We ran HISS on interstitial H near the interface of SiO2 on GaN(1-100) (0.1 Å into the amorphous SiO2 from interface 1, bonded to 1 N at charge +1, bonded to 1 N at charge -1, Fermi level at the VBM of GaN, against H2 molecules) (remark: one site in one model; its depth differs with its charge; not checked against measurements) and found that its ΔEf, charge state +1 is -2.34 eV.
We ran HSE06 on r²SCAN geometries on a Ga atom (bonded to 4 O; 3.14 Å from the defect) at an O vacancy (charge 0; the missing O was bonded to 1 In and 2 Ga; nearest metals In at 1.7 Å, Ga at 1.8 Å, Ga at 2.6 Å, Ga at 3.1 Å and In at 3.8 Å) in a-In–Ga–Zn–O with cation ratio In:Ga:Zn = 3:2:1 (remark: such values missed their lab check; a learned potential made the glass) and found that its ⁷¹Ga NMR quadrupolar coupling parameter C_Q is 17.7 MHz.
When an O atom (bonded to 1 In and 2 Ga; 2.55 Å from the defect) at an O vacancy with one H 5.5 Å away (charge +1; as H on metal; the missing O was bonded to 1 In and 2 Ga; the metals nearest to the vacant site are Ga at 1.8 Å, Ga at 2.1 Å, In at 2.3 Å, Ga at 2.8 Å and Ga at 3.3 Å) in a-In–Ga–Zn–O with cation ratio In:Ga:Zn = 2:3:1 is calculated with LAK on r²SCAN geometries (remark: such values missed their lab check; a learned potential made the glass), the NQCC C_Q for ¹⁷O is -3.62 MHz.
When the aqueous oxidation of the Ge-Ge bond of Ge(OH)2-Ge on an edge of a ten-atom cage cut from germanium and capped with H, as on a (100) face (a cluster model of germanium) by H2O2 (one-step oxidation, [etchant] = 1 M, 3 extra explicit H2O) is calculated with PBE0-D3(BJ)/SMD//B3LYP-D4 (remark: this method missed its lab check; the change with temperature is unreliable; ωB97M-V's barriers for Ge and SiGe are far above those from measured etch rates), the log10 of the Eyring rate constant per bond (s⁻¹) at 80 °C and 1 M etchant is -6.2.
When a surface N atom (bonded to 2 H and 2 Hf, and to Hf of the adsorbate; donating an H bond to Cl; 0.1 Å above the adsorbate-free surface's top heavy atom) beside intact adsorbed HfCl4 on aminated m-HfO2(001) (3.8 μ-NH2 nm⁻², 3.8 μ-OH nm⁻²) (surface concentration Γ = 0.95 nm⁻²) is calculated with PBEsol ΔSCF on r²SCAN+rVV10 geometries (remark: its lab check passed, but had no case like this; the surface is metastable, as it has a lower form), the N 1s core-level binding energy (CLBE, from the surface's pre-adsorption vacuum level, aligned to one measured peak) is 402.34 eV.
When the Mg–Zn complex (Mg_Ga–Zn_Ga) in wurtzite GaN (space group P63mc) (charge -1, spin 1/2, about C1 symmetry, nucleus: N with 2 Ga at 1.92 to 1.93 Å, 1 Zn at 2.06 Å and 1 Mg at 2.10 Å, with the most spin) is calculated with HSE, the isotropic ¹⁴N hfcc is 19.9 MHz, the ¹⁴N dipolar HFCC A_dip (A∥ = A_iso + 2A_dip) is 29.5 MHz, the quadrupolar coupling constant CQ for nitrogen-14 is 4.30 MHz, the ηQ is 0.40, the net spin within the atom's Voronoi cell is 0.623 electrons and the integrated s spin density inside the atomic PAW sphere is 0.015 electrons.
We ran HSE on V_O–Cl complex near the a-La2O3/a-SiO2 interface (a-La2O3 side of interface 1, d = 0.5 Å) (remark: one site in one model; a metastable level; includes a wider rearrangement of the stack; its depth differs with its charge; this method missed its lab check) and found that its (+1/0) charge transition level above the VBM of amorphous La2O3 is 3.41 eV and its (0/-1) charge transition level above the VBM of amorphous La2O3 is 2.88 eV.
When the wet-etch step in which OH⁻ breaks the Ge-Ge bond of GeH-Ge at a corner of a ten-atom germanium cluster terminated by H (cluster model of the (111) Ge face), in aqueous solution (reactants plus 3 explicit H2O, etchant conc. 1 M, direct non-adduct route) is calculated with LC-ωPBE-D3(BJ)/SMD//B3LYP-D4 (remark: this method missed its lab check; no saddle was found, so a constrained structure stands in for it), the Gibbs free energy of the first transition state (Ge-O bond formation and Ge-Ge bond cleavage) relative to the separated reactants at 25 °C is 114.1 kJ/mol.
We ran PBEsol on r²SCAN geometries on an isolated Ag atom dissolved interstitially in a-C:H (H atomic fraction 36%) (net charge 0, mean of per-cell minimum-energy sites) (remark: not checked against measurements; the glass is a bond-switching model; charge or spin leaves the guest in some cells; an electronic state is unsure) and found that its insertion energy relative to bulk Ag is 2.35 eV and its insertion energy relative to an isolated Ag atom is -0.74 eV.
We ran HSE on interstitial Li (Li_i) in ordered Hf0.5Zr0.5O2 (space group Cmmm) (remark: this charge state isn't settled) and found that its minimum Li–O interatomic distance in charge state +1 is 1.87 Å and its minimum Li–O interatomic distance in charge state -1 is 1.84 Å.
We ran ωB97M-V/SMD//B3LYP-D4 on Si–Ge bond scission in aqueous SiH(OH)2-GeH3, a molecular model of SiGe, by H2O with the aid of NH3 (extra explicit waters: 3, etchant: 1 M, mechanism: associative) (remark: this method missed its lab check; ωB97M-V's barriers for Ge and SiGe are far above those from measured etch rates) and found that its gas-phase electronic term ΔE‡_gas of the Gibbs energy of activation at 25 °C is -38.6 kJ/mol, its continuum solvation contribution to the Gibbs energy of activation at 25 °C is 28.9 kJ/mol, its ZPE correction to the activation free energy at 25 °C is 4.8 kJ/mol, its thermal contribution to the activation enthalpy (excluding zero-point energy) at 25 °C is -3.5 kJ/mol and its ΔG‡ − ΔH‡ at 25 °C (entropic term, −TΔS‡) is 61.3 kJ/mol.
We ran RPBE on Ti diffusion along the Σ5 twist grain boundary on the (001) plane of fcc Rh (remark: the same calculation in r2SCAN missed its lab check) and found that its energy of substitutional Ti relative to the lowest-energy Ti configuration there is 0.00 eV and its E(Ti_Rh + V_Rh pair) − E(most stable Ti state there) is 1.14 eV.
When a 6-layer stack of WSe2 in AbA BcB CaC AbA CaC AbA stacking (sites lettered from the bottom, anions in capitals) is calculated with DFT-LDA (remark: not checked against measurements; the LDA lacks long-range dispersion), the interlayer adhesion energy per interface is 12.44 meV Å⁻².
We ran r²SCAN on the S–O complex (S_Ge–O_i) in Ge-I (at the measured lattice, charge +2, Cs symmetry, local vibrational mode: the 2nd highest of 3) and found that its mode frequency (harmonic) is 459 cm⁻¹, its harmonic wavenumber for a supercell of 64 lattice sites with single-k-point sampling is 448 cm⁻¹ and its ¹⁸O-labelled mode wavenumber in the harmonic approximation (label replacing the ¹⁶O of the defect) is 444 cm⁻¹.
When interstitial Br (Br_i) in cassiterite (SnO2) (ground-state configuration along the migration path) is calculated with GGA-PBEsol (remark: a rival form or path lies close; not checked against measurements), the minimum principal component of the elastic dipole tensor, charge state +1, Fermi level at the valence band maximum (positive for expansion) is 14.2 eV, the intermediate principal value of the elastic dipole tensor (positive = expansive) for charge state +1, Fermi level at the VBM is 27.9 eV and the maximum eigenvalue of the elastic dipole tensor Pij for q = +1 and EF = E_VBM (positive = expansive) is 34.5 eV.
When an ordered monolayer of the phosphonic acid C7H9O3P (R-PO(OH)2 → RPO3H* + ½ H2, R = benzyl) on unmodified tungsten (110) is calculated with rev-vdW-DF2 (remark: not checked against measurements; a small difference, which magnifies errors), the reaction energy per additional molecule as coverage goes from 3.54 to 4.04 nm⁻² (negative if favourable) is -3.3 eV and the reaction energy per additional molecule as coverage goes from 4.04 to 4.72 nm⁻² (negative if favourable) is -2.4 eV.
We ran harmonic transition-state theory on RPBE//rev-vdW-DF2 on the reaction Zr(Cp)* + H* → Zr* + CpH* on Al-terminated D023-ZrAl3(110) (remark: only an estimate, as no saddle converged) and found that its log₁₀(k_−1/s⁻¹), reverse step, per site with θ = 1 for each reacting adsorbate, T = 300 °C is 2.0.
We ran r²SCAN ΔSCF on a Ga atom (neighbours O at 1.79, 1.83, 1.86 and 1.86 Å; nearest metal Ga at 3.11 Å) in amorphous gallium zinc oxide with an atomic Ga:Zn ratio of 1:1 (no defects, quench #6) (remark: not checked against measurements; a learned potential made the glass) and found that its core-electron binding energy shift ΔCEBE of Ga 2p from the Ga mean in the defect-free film is -0.21 eV.
We ran rev-vdW-DF2//r²SCAN+rVV10 on the reaction WCl5 → WCl4* + Cl* (dissociative adsorption) on bare Al(111) (1.10 nm² cell) (remark: not checked against measurements) and found that its binding energy before reaction (negative if bound) is -2.87 eV, its E(product) − E(separated reactants) is -3.25 eV and its energy of the product at the best site found, relative to the separated reactants is -3.42 eV.
When an O atom (bonded to 1 Ga and 3 Zn; 3.05 Å from the defect) at interstitial H (charge +1; as a hydroxyl; nearest metals Zn at 2.3 Å, Zn at 2.4 Å, Zn at 2.5 Å, Ga at 2.8 Å and Zn at 2.8 Å) in a-In–Ga–Zn–O with cation ratio In:Ga:Zn = 1:3:6 is calculated with HSE06 on r²SCAN geometries (remark: such values missed their lab check; a learned potential made the glass), the NQCC C_Q for ¹⁷O is 2.80 MHz.
We ran LAK on r²SCAN geometries on an O atom (bonded to 3 Ga; 3.41 Å from the defect) at interstitial H (charge -1; as a hydroxyl; nearest metals Ga at 2.3 Å, Ga at 2.6 Å, In at 2.6 Å, Ga at 2.7 Å and In at 2.7 Å) in amorphous In-Ga oxide (In:Ga = 1:1) (remark: such values missed their lab check; a learned potential made the glass; metals trap two of the electrons, and in HSE06 such forms are almost never as stable as charge +1; includes a lasting rearrangement of the glass) and found that its NQCC C_Q for ¹⁷O is 5.01 MHz.
When a Zn atom (bonded to 4 O at 1.87 to 2.06 Å) in non-crystalline InGaZnO4 formed by cooling at 3 kelvin per picosecond (no defects, quench #6) is calculated with r²SCAN (remark: such values missed their lab check; a learned potential made the glass), the ⁶⁷Zn quadrupole coupling constant (C_Q) is 20.4 MHz and the asymmetry parameter η of the electric field gradient tensor is 0.60.
When a surface Ti atom (bonded to 5 O, and to F of the adsorbate; 1.2 Å below the adsorbate-free surface's top heavy atom; one of 2 alike) beside reacted MoF6 (split into F4MoO (with O from the slab, on O and Ti) and 2 × F (on Ti)) on clean rutile TiO2(110) surface (surface concentration Γ = 0.87 nm⁻²) is calculated with r²SCAN on r²SCAN+rVV10 geometries (remark: other products may be lower), the initial-state Bader charge of Ti (no core hole) is 2.32 e, the q_Bader(Ti) with the core hole (hole charge included) is 2.13 e and the range of initial-state Ti 2p3/2 core-level shifts among like atoms (max − min) is 0.21 eV.
We ran GGA-PBEsol on the band of the N-C stretch of CH2 bonded to C and N (mixed with the rock of CH3 bonded to C; C-C stretch of CH3 bonded to C; one mode per cell) at the reacting site after the step N-Hf(NH2)(NEtMe)2* + NH3 → N-Hf(NH2)2(NEtMe)* + HNEtMe (earlier: Hf(NEtMe)4 binds at N-H and loses NEtMe as HNEtMe, then NH3 replaces the grafted group's NEtMe with NH2, releasing HNEtMe) on (0001) surface of β-Si3N4 bearing 6.0 NH2 and 6.0 NH per square nanometer (cell area 1.5 nm²) (remark: not checked against measurements; the product may have lower forms; rough, from few k-points) and found that its infrared band strength per cell, summed over the two in-plane axes is 37 km/mol.